Calculated properties

Co_i in amorphous CaMgSi2O6, net charge +3, mean of per-cell minimum-energy sites; r2SCAN meta-GGA (remark: this method missed its lab check; a learned potential made the glass); nearest-neighbor distance of Co: 1.83 Å
Co_i in amorphous HfO2, net charge -1, mean of per-cell minimum-energy sites; r2SCAN meta-GGA (remark: this method missed its lab check; a learned potential made the glass); nearest-neighbor distance of Co: 1.89 Å
Co_i in amorphous Si2N2O, net charge 0, mean of per-cell minimum-energy sites; r2SCAN meta-GGA (remark: this method missed its lab check; a learned potential made the glass; the guest binds to a flaw of the glass in some cells); nearest-neighbor distance of Co: 1.93 Å
Co_i in amorphous Si3N4, net charge -1, mean of per-cell minimum-energy sites; r2SCAN meta-GGA (remark: this method missed its lab check; a learned potential made the glass; the guest binds to a flaw of the glass in some cells); nearest-neighbor distance of Co: 2.07 Å
Ge (germanium) (Fd-3m), Co interstitial at the Lomer dislocation, Burgers vector 1/2⟨110⟩, line along ⟨110⟩, glide plane (001), core structure: 5/7 ring, one defect per 16.1 Å of line; r2SCAN meta-GGA (remark: the crystal between the cell's cores is strongly sheared); shortest interatomic distance from Co in the bulk crystal (charge state +1): 2.52 Å; Lowdin charge of Co, bulk defect in charge state +1: 0.80 e; local magnetic moment of Co in the bulk host, charge state +1 (Hirshfeld partitioning): 1.75 μB
Rh (Fm-3m), Co on Rh's site at the 1/2⟨110⟩ 60° dislocation, Burgers vector 1/2⟨110⟩, line along ⟨110⟩, glide plane (111), one defect per 8.0 Å of line; DFT (PBEsol); d_NN(Co) at the dislocation core: 2.5 Å; Löwdin charge on Co at the dislocation core: 0.43 e; Hirshfeld-projected atomic moment of cobalt at the dislocation core: 1.36 μB; lowest-energy site to core center distance: 3.1 Å; Voronoi excess volume of its most favourable core site before segregation: -2.5 %
excess Co atom dissolved in fluorosilicate glass (SiOF) at 7% F, net charge -1, mean of per-cell minimum-energy sites; r2SCAN meta-GGA (remark: this method missed its lab check; the glass is a bond-switching model); nearest-neighbor distance of Co: 2.01 Å
W (tungsten) (Im-3m), substitutional Co (W site) at the 1/2⟨111⟩ dislocation of screw character, b = 1/2⟨111⟩, line direction ⟨111⟩, defect spacing of 8.2 Å along the line; DFT (PBEsol); shortest interatomic distance to Co in the bulk crystal: 2.72 Å; Löwdin charge of Co in the bulk: 0.51 e; Hirshfeld magnetic moment of Co in the bulk: 1.48 μB
an extra Co atom in organosilicate glass (SiCOH) with two methyl groups to three Si, charge +1, mean over cells' lowest sites; r2SCAN meta-GGA (remark: this method missed its lab check; the glass is a bond-switching model); nearest-neighbor distance of Co: 2.02 Å